Computed values

When a Sc<sub>3</sub>FeC<sub>4</sub>(010) slab (Immm, no. 71) (6.5-Å-thick slab) is calculated with DFT (r2SCAN), the net spin moment is 0.18 μB/atom.

When ScTiAg<sub>4</sub> (P4/mmm, no. 123) is calculated with HSE12, the net spin moment is 0.17 μB/atom.

We ran DFT (PBEsol) on a Cr<sub>5</sub>Al(100) slab (Cmmm, no. 65) (8.2-Å-thick slab) (remark: doubtful) and found that its net spin moment is 0.35 μB/atom.

We ran DFT (r2SCAN) on a Co<sub>2</sub>NiCu(11-20) slab (R3m, no. 160) (3.7-Å-thick slab) and found that its net spin moment is 1.16 μB/atom.

We ran DFT (LDA) on the (001) surface of MnZrS3 (P21/m) (14.4 Å film) and found that its net spin moment is 0.96 μB/atom.

When a trirutile Ta<sub>2</sub>VO<sub>6</sub>(100) slab (4.8-Å-thick slab) is calculated with hybrid DFT (HSE06) (remark: not the ground state), the net spin moment is 0.33 μB/atom.

When the (010) surface of Rb2TiF5 (Immm) (15.8 Å film) is calculated with DFT (LDA), the net spin moment is 0.12 μB/atom.

We ran hybrid DFT (HSE06) on a (11-20) slab of PtFeO<sub>2</sub> (~8 Å thick, indexed on the ordered crystal's axes, outermost Fe replaced by Ni) (remark: doubtful: the cells may be in different spin or electronic states, so their differences needn't come from the stated change) and found that its net spin moment is 0.39 μB/atom.

We ran DFT (LDA) on Fe<sub>2</sub>Ir (C2/m, no. 12) and found that its net spin moment is 1.89 μB/atom.

We ran v2-sregTM on a PdNi<sub>5</sub>(10-10) slab (P-62m, no. 189) (15.1-Å-thick slab) and found that its net spin moment is 0.64 μB/atom.

We ran DFT (r2SCAN) on a FeCo<sub>4</sub>(100) slab (I4/m, no. 87) (9.4-Å-thick slab) and found that its net spin moment is 2.13 μB/atom.

We ran MS-PBEl on Mn<sub>2</sub>AlSi (P4/mmm, no. 123) and found that its net spin moment is 0.66 μB/atom.

We ran DFT (r2SCAN) on a Mn<sub>3</sub>Ge<sub>2</sub>(10-11) slab (R-3m, no. 166) (4.2-Å-thick slab) and found that its net spin moment is 2.22 μB/atom.

We ran MVS on a Mn<sub>2</sub>Ta<sub>2</sub>O<sub>7</sub>(010) slab (C2/m, no. 12) (8.9-Å-thick slab) (remark: not the ground state) and found that its net spin moment is 0.91 μB/atom.

We ran DFT (LDA) on the (110) surface of Co2GaGe (Fm-3m) (8.1 Å film) and found that its net spin moment is 0.00 μB/atom.

When a (111) slab of MoO<sub>2</sub> (thickness ~8 Å, Se replacing the outermost O atoms) is calculated with DFT (LDA), the net spin moment is 0.19 μB/atom.

When a sheet of ZrVSnSe6 (Cm) (2 layers) is calculated with DFT (LDA), the net spin moment is 0.11 μB/atom.

We ran hybrid DFT (HSE06) on a Nb<sub>2</sub>MnSi<sub>2</sub>(100) slab (P4/mbm, no. 127) (6.3-Å-thick slab) (remark: not the ground state) and found that its net spin moment is 0.59 μB/atom.

When the (11-20) surface of NiPt (P3m1) (6.7 Å film) is calculated with hybrid DFT (HSE06), the net spin moment is 0.75 μB/atom.

When BaCuCrTeS2 (P21/m) is calculated with DFT (PBEsol), the net spin moment is 0.50 μB/atom.

We ran DFT (PBEsol) on a NdY<sub>3</sub>S<sub>6</sub>(001) slab (P2<sub>1</sub>/m, no. 11) (10.6-Å-thick slab) and found that its net spin moment is 0.30 μB/atom.

When a (001) slab of PtCu<sub>4</sub> (thickness ~7 Å, Co replacing the outermost Cu atoms) is calculated with DFT (r2SCAN), the net spin moment is 0.85 μB/atom.

When PuOCl (P4/nmm, no. 129) is calculated with MS1, the net spin moment is 1.67 μB/atom.

We ran DFT (r2SCAN) on the (11-20) surface of RuCo2Ag (P3m1) (7.9 Å film) and found that its net spin moment is 1.23 μB/atom.

When a (100) film of Ru4Ir4Co (about 8 Å thick (on the ordered crystal's own axes), with Pt for the outermost Ir) is calculated with hybrid DFT (HSE06), the net spin moment is 0.36 μB/atom.

We ran DFT (r2SCAN) on a NbFeIrAl(110) slab (F-43m, no. 216) (4.3-Å-thick slab) and found that its net spin moment is 0.34 μB/atom.

We ran HISS on a Zr<sub>4</sub>CrZn<sub>3</sub>(110) slab (P4/mmm, no. 123) (4.6-Å-thick slab) and found that its net spin moment is 0.28 μB/atom.

When a Sc<sub>2</sub>Cr<sub>2</sub>CSi<sub>2</sub>(100) slab (C2/m, no. 12) (12.7-Å-thick slab) is calculated with DFT (PBEsol), the net spin moment is 0.26 μB/atom.

We ran HSE12 on a (110) film of HfFeRhAl (about 9 Å thick, with In for the outermost Al) and found that its net spin moment is 0.26 μB/atom.

When FePt<sub>2</sub>Pd<sub>2</sub>Ni<sub>3</sub> (P2/m, no. 10) is calculated with r²SCAN+rVV10, the net spin moment is 0.88 μB/atom.

When CuNiO2 (C2/m) is calculated with r²SCAN+SOC (remark: doubtful), the net spin moment is 0.25 μB/atom.

When a Rb<sub>2</sub>ReBr<sub>6</sub>(110) slab (Fm-3m, no. 225) (11.1-Å-thick slab) is calculated with optPBE-vdW (remark: not the ground state), the net spin moment is 0.33 μB/atom.